Simulation summary

We ran PBE on RuMoGeSi3 (P4mm) and found that its density of states within about 0.2 eV of the Fermi level is 0.460 states/eV per atom.
When GaAl₆P₇ (Cm) is calculated with mBJ, the calculated band gap is 2.42 eV.
We ran non-SCC DFTB (tight binding) on w-BN (P63mc) (-2% biaxial strain in the (10-10) plane) and found that its energy relative to the unstrained cell is 12.40 meV/atom and its mean in-plane stress, positive in tension is -16.47 GPa.
When cubic perovskite calcium zirconate is calculated with PBE, the mean electron effective mass is 0.52 electron masses.
We ran r2SCAN+rVV10 on Pb₂AlTaO₆ (P4/mmm) (remark: doubtful) and found that its mean electron effective mass is 0.44 electron masses.
We ran PBE on silver diphosphide (P2₁/c) (strained +1.5% in shear between [001] and [010]) (remark: without LO-TO splitting) and found that its highest zone-center phonon frequency is 454 cm⁻¹.
We ran PBE on A7 antimony (ε_[112̄0] = -2%, uniaxial) and found that its energy relative to the unstrained cell is 2.167 meV/atom and its uniaxial stress, positive in tension is -1.121 GPa.
We ran PBEsol on pyrochlore lanthanum zirconate (remark: doubtful) and found that its hole mass (harmonic mean over directions) is 0.801 m_e.
When Mo₆PtAl (P4̄m2) (ε_[100] = -3%, uniaxial) is calculated with PBEsol, the lattice constant c is 9.983 Å, the density is 11.14 g/cm³, the mean distance to the nearest neighbour is 2.500 Å, the shortest distance from Pt to its first shell of neighbours is 2.710 Å, the longest distance from Pt to its first shell of neighbours is 2.797 Å and the mean transverse strain is 0.748 %.
When Ru₃HgC (Pm3̄m) is calculated with rev-vdW-DF2, the calculated band gap is 0.00 eV.
When W₂TeO₉ (Cmmm) (strained +3% in shear between [001] and [010]) is calculated with PBE, the energy relative to the unstrained cell is 2.580 meV/atom and the shear stress is 1.814 GPa.
We ran MACE-MPA-0 (machine-learned potential) on Ba₂SrSn₃O₉ (P3̄m1) and found that its lowest optical phonon at the zone centre (negative if imaginary) is -91.78 cm⁻¹.
When VHfCN (I4̄m2) is calculated with MS2, the density of states within about 0.2 eV of the Fermi level is 0.421 states/eV per atom.
We ran PBE on Au₉Ag₂CuIn₃ (P3m1) (at a pressure of 2 GPa) and found that its volume is 20.3 Å³ per atom.
When Mn₂Fe₃ (Fmmm) (under biaxial strain of -1.2% in the (001) plane) is calculated with MEAM (force field), the energy relative to the unstrained cell is 3.544 meV/atom and the mean in-plane stress, positive in tension is -4.069 GPa.
When Hf₃SnO₈ (P4̄m2) is calculated with r2SCAN+SOC, the volume is 11.2 Å³ per atom.
When palladium silicide (P6̄2m) (at a pressure of 5 GPa) is calculated with PBEsol, the change in volume is -2.322 %.
We ran r2SCAN on Zn₂BiBr (R3̄m) and found that its volume is 24.8 Å³ per atom.
We ran rVV10 on Mo₃CrS₄Se₄ (P3m1) (ε_[112̄0] = +0.8%, uniaxial) and found that its calculated band gap is 0.00 eV.
We ran PBEsol on ordered ZnSe₀.₅S₀.₅ (P3m1) (P3m1-ordered, unlike-pair fraction 12%) and found that its calculated band gap is 1.32 eV.
We ran PBE+D3(BJ) on Hf5S2Se8 (P-3m1) (remark: doubtful: the gap is so narrow that the bands may be inverted) and found that its mean electron effective mass is 0.43 electron masses.
We ran PET-OMAD-S (machine-learned potential) on AlNbO4 (P-4m2) and found that its volume is 9.8 Å³ per atom.
We ran PBEsol on Ta5CN4 (R-3m) (at 1.5 GPa) and found that its volume is 10.6 Å³ per atom.
We ran r2SCAN on MgCdZn₂Te₄ (Cm) (under biaxial strain of -0.75% in the (001) plane) and found that its energy relative to the unstrained cell is 0.781 meV/atom and its mean in-plane stress, positive in tension is -0.477 GPa.
When palladium disulfide (P3̄m1) (at a pressure of 3 GPa) is calculated with r2SCAN (remark: doubtful), the mean Fermi velocity is 4.788 10⁵ m/s.
When 2H-silicon carbide (P6₃mc) (ε_[11̄00] = -3%, uniaxial) is calculated with MEAM (force field), the energy relative to the unstrained cell is 10.77 meV/atom and the uniaxial stress, positive in tension is -10.97 GPa.
We ran PBE on ordered W₀.₂₅Mo₀.₇₅S₂ (P6̄m2) (under biaxial strain of -2% in the (0001) plane) and found that its hole mass (harmonic mean over directions) is 0.793 m_e.
We ran MACE-MPA-0 (machine-learned potential) on ordered Mg₀.₂₅Zn₀.₇₅O (P3m1) (remark: without LO-TO splitting) and found that its highest zone-center phonon frequency is 544 cm⁻¹.
When ordered MoS₀.₂₅Se₁.₇₅ (P3m1) is calculated with r2SCAN (remark: doubtful: it includes the strain energy of another functional's geometry), the formation energy is -0.76 eV per atom.
We ran PBE on BaSrHfPbO₆ (Pmm2) and found that its density is 7.677 g/cm³, its mean distance to the nearest neighbour is 2.236 Å, its lattice constant a is 5.973 Å, its lattice constant b is 6.003 Å, its lattice constant c is 4.263 Å and its mean distance from the Hf site to its 5 nearest neighbours is 2.070 Å.
When a free-standing 2D crystal of Sc₄SSe₃Te₂ is calculated with PBE, the ionization potential is 5.48 eV.
We ran LAK on Hf2WTiO8 (Cmmm) (remark: doubtful) and found that its density of states within about 0.4 eV of the Fermi level is 0.484 states/eV per atom.